Simulation summary

## Al4GeO8 [C2/m], (001) surface, 22.7 Å film
GGA-PBEsol results
surface energy: 1.64 J/m²

## Fe2NiO3 [I4/mmm], (001) surface, 19.5 Å film
GGA-PBE results
remark: doubtful
calculated band gap: 0.00 eV

## GaBAl$_2$N$_2$P$_2$ [Pm]
GGA-PBEsol results
density: 3.526 g/cm³
mean distance to the nearest neighbour: 1.868 Å
lattice constant a: 5.358 Å
lattice constant b: 3.361 Å
lattice constant c: 5.876 Å
β of the conventional cell: 92.83 °

## Ti$_4$CN (100) surface [I-4m2], film thickness 4.2 Å
LDA results
work function: 3.69 eV

## wurtzite GaN [P63mc], (10-10) surface, 5.6 Å film
r²SCAN+rVV10 results
remark: doubtful: it includes the strain energy of another functional's geometry
surface energy: 1.83 J/m²

## ordered Hf$_{0.2}$Ti$_{0.8}$N [R-3m], Zr dopant on a Hf site, substituted fraction x = 1/4
r²SCAN results
lattice constant a: 3.044 Å
lattice constant c: 37.17 Å
mean distance from the doped site to its 6 nearest neighbours: 2.238 Å
change in volume per atom: 0.162 %

## Al$_8$Co$_3$ (100) surface [C2/m], film thickness 8.0 Å
MEAM (force field) results
surface energy: 1.34 J/m²

## rock-salt rubidium chloride (001) surface, film thickness 10.0 Å
LDA results
ionization potential: 6.23 eV